Calculated properties

Crystal  Space group  Case  Functional  Remark  Result
Ca<sub>4</sub>MgIn<sub>3</sub>  R-3m, rhombohedral  tin substituting for magnesium (Sn<sub>Mg</sub>), site fraction 1/4  MS-B86bl  -  density of states within about 0.4 eV of the Fermi level 0.475 states/eV per atom
CaPt<sub>2</sub>Ga<sub>2</sub>  P4/nmm, tetragonal  -  HSE06 hybrid DFT  -  density of states within about 0.4 eV of the Fermi level 0.353 states/eV per atom
PdAu<sub>4</sub>Ag<sub>4</sub>(001) surface  I4/mmm, tetragonal  8.0 Å thin film  HSEsol  -  calculated band gap 0.0 eV
In<sub>3</sub>Al<sub>4</sub>P<sub>6</sub>As  Cm, monoclinic  -  DD-r2SCANH  -  calculated widest gap near the Fermi level 2.469 eV; calculated gap between filled and empty levels 2.469 eV
TaPd<sub>2</sub>  Immm, orthorhombic  vanadium substituting for palladium, site fraction 1/18  SevenNet-l3i5 (machine-learned potential)  -  substitution energy 0.6 eV
Mn<sub>3</sub>Fe<sub>8</sub>Si<sub>5</sub>  Pm-3m, cubic  -  TM  -  formation energy -0.5 eV/atom
ZrTi3Pt4Si4  Pm  neutral Ti vacancy (site 2 of 3), 24-atom cell  HSE06 hybrid DFT  -  density of states within about 0.4 eV of the Fermi level 0.347 states/eV per atom
MgZn2Se2Te  Imm2  Bi substituting for Mg, 1 in 5  r2SCAN+rVV10  -  net spin moment of the cell 1 μB; largest spin moment on one atom 0.309 μB
ordered In<sub>0.625</sub>Ga<sub>0.375</sub>P  P1, triclinic  tin substituting for indium (Sn<sub>In</sub>) (site 1 of 5), site fraction 1/10  optB88-vdW  -  calculated widest gap near the Fermi level 0.619 eV; calculated gap between filled and empty levels 0.000 eV
WOI<sub>3</sub>  P4<sub>2</sub>/mnm, tetragonal  neutral interstitial copper atom (Cu<sub>i</sub>), periodic cell with 40 atoms  rVV10  doubtful: the cells may be in different spin or electronic states, so their differences needn't come from the stated change  density of states within about 0.4 eV of the Fermi level 0.414 states/eV per atom
HfTi4C5  C2/m  (100) surface, 8.9 Å film  HSE06 hybrid DFT  doubtful: it includes the strain energy of another functional's geometry  surface energy 4.3 J/m2
Zr<sub>5</sub>In<sub>3</sub>  -  slab model of the (110) surface, ~8 Å slab cut parallel to {101} of the tetragonal parent structure, with Al occupying the outermost In sites  r2SCAN meta-GGA  -  work function 4.0 eV
Ga<sub>5</sub>N<sub>2</sub>As<sub>3</sub>  C2, monoclinic  neutral interstitial oxygen atom (O<sub>i</sub>), 30-atom simulation cell, with respect to the elemental phases  r2SCAN meta-GGA  -  formation energy -1.1 eV
ZrTi<sub>2</sub>VN<sub>4</sub>  F222, orthorhombic  neutral vacant titanium site (Va<sub>Ti</sub>) (site 1 of 2), 32-atom simulation cell, with respect to the elemental phases  r2SCAN meta-GGA  -  formation energy 3.2 eV
AuSbTe  C2/c  (110) surface, 12.6 Å film  r2SCAN meta-GGA  -  surface energy 0.2 J/m2
LiNbO<sub>2</sub>  R3m, rhombohedral  tantalum substituting for niobium (Ta<sub>Nb</sub>), site fraction 1/13  r2SCAN meta-GGA  -  lattice constant a 2.895 Å; lattice constant c 15.91 Å; mean distance from the doped site to its 6 nearest neighbours 2.114 Å; change in volume per atom -0.012 %
CrRu<sub>2</sub>(10-10) surface  P6<sub>3</sub>/mmc, hexagonal  3.6 Å thin film  PBEsol+DMFT  -  largest lasting moment of a d shell in the paramagnet 1.282 μB; largest instantaneous moment of a d shell 2.428 μB; mass enhancement of the quasiparticles 1.877
In<sub>4</sub>Ga<sub>2</sub>PAs<sub>5</sub>  C2, monoclinic  neutral vacant indium site (Va<sub>In</sub>) (next to 4 As), 36-atom simulation cell, with respect to the elemental phases  DFT-LDA  doubtful: it includes the strain energy of another functional's geometry  formation energy 3.4 eV
Mg<sub>2</sub>SeIBr  C2/m, monoclinic  -  PBEsol+D3(BJ)  -  volume 25 Å³/atom
Ca<sub>2</sub>AgGaSe<sub>4</sub>  I-42m, tetragonal  -  DFT-LDA  -  electron effective mass 0.19 m_e
Hf<sub>3</sub>Zr<sub>2</sub>MnGaSb<sub>2</sub>  Amm2, orthorhombic  -  HSE06 hybrid DFT  -  volume 21 Å³/atom
SrYBS<sub>4</sub>  P2<sub>1</sub>/m, monoclinic  beryllium substituting for boron (Be<sub>B</sub>), site fraction 1/4  r2SCAN meta-GGA  -  substitution energy -0.2 eV
W2SeTe3  P21/m  sheet, 1 layer  revTPSS  -  calculated smallest direct gap 1.175 eV
TaNbAu4  Cmmm  -  r2SCAN meta-GGA  -  density of states within about 0.4 eV of the Fermi level 0.311 states/eV per atom; shear modulus (Hill average) 69.08 GPa; Young's modulus (Hill average) 186.1 GPa; energy of mixing from NbAu2 and TaAu2 in the P6/mmm structure -2.876 meV/atom; Poisson's ratio (Hill average) 0.347; longitudinal speed of sound in a polycrystal 4.148 km/s